[hybrid DFT (HSE06)] wurtzite GaN with Ca on 25% of the cation sites and Ta on 12.5% of the cation sites, stress-free, one quasi-random Ga30Ca12Ta6N48 cell (remark: not checked against measurements): lattice parameter a = 3.362 Å, lattice parameter c = 5.435 Å
[hybrid DFT (HSE06)] quartz (SiO2) (space group P3_221, No. 154), O interstitial adjacent to a Ge substitutional on Si, charge +1, spin 1/2, about C1 symmetry, nucleus: O with 1 O at 1.31 Å and 1 Ge at 1.93 Å, part of the defect and with the most spin: ¹⁷O HFC principal value Aii (lowest in magnitude) = 40.6 MHz, ¹⁷O A-tensor eigenvalue of intermediate magnitude = 44.8 MHz, largest-magnitude principal value of the ¹⁷O hyperfine tensor = -228 MHz, core contribution to the ¹⁷O Fermi contact term = 74.6 MHz
[harmonic transition-state theory on r2SCAN+rVV10//rev-vdW-DF2] OSiO(a) → SiO(a) + O(a) on the Si-terminated (10-12) face of TaSi2 (remark: the same calculation in rev-vdW-DF2 missed its lab check on barriers; the surface itself rearranges): base-10 logarithm of the per-site reverse rate constant in s⁻¹ at 300 °C and unit coverages = 5.7
[DFT (r2SCAN)] asymmetric (-5 -3 4)/(-3 2 1) grain boundary (misorientation 31°) in θ-CuAl2 decorated with C interstitials, stability rank 31 (of 95 sites, from the most stable down) by ML interatomic potential, 0.91 solute atoms per nm² of area (remark: not checked against measurements): E(segregated) − E(most stable site in bulk CuAl2) = 0.19 eV
[r2SCAN+rVV10] polar orthorhombic (Pca21) HfO2 with Sr on 6.25% of the cation sites and compensating vacancies on 3.12% of the O sites, with the dopants filling adjacent cation planes in turn, normal to the polar phase's c axis, stress-free, Hf30Sr2O62 cell: density ρ = 10.067 g/cm³, effective polar phonon frequency = 291 cm⁻¹
[r2SCAN with semicore states] amorphous In-Ga-Zn oxide (In:Ga:Zn = 1:3:2), O atom (bonded to 1 In and 2 Ga at 1.84 to 2.11 Å), defect-free, quenched sample 5 (remark: such values missed their lab check; a learned potential made the glass): electric quadrupole coupling constant C_Q of the O-17 nucleus = 5.41 MHz
[ωB97X-D3(BJ)] gaseous InCl2(NEtMe), name: dichloro(ethylmethylamido)indium: In partial atomic charge (Hirshfeld) = 0.64 e, Hirshfeld q_min(Cl) = -0.27 e, highest q_Hirshfeld among the Cl atoms = -0.25 e, Hirshfeld group charge of the methylethylamido (NMeEt) ligand = -0.13 e
[HSE06 on r2SCAN geometries] amorphous In-Ga-Zn-O (In:Ga:Zn = 3:2:1), Ga atom (neighbours O at 1.83, 1.90, 1.95 and 2.32 Å; nearest metal Zn at 2.48 Å; 1.93 Å from the defect) with the most spin in its sphere at an O vacancy (charge +1; the missing O was bonded to 1 In, 1 Ga and 2 Zn; nearest metals Ga at 1.9 Å, Zn at 2.2 Å, Zn at 2.2 Å, In at 2.4 Å and In at 3.5 Å) (remark: a learned potential made the glass; it may ionize in a larger cell; this form is never the stable one in HSE06): atomic s spin population ρs in the PAW sphere = 0.071 electrons, p-orbital spin population in the atom's PAW sphere = 0.087 electrons, d spin density integrated over the atom's PAW sphere = 0.018 electrons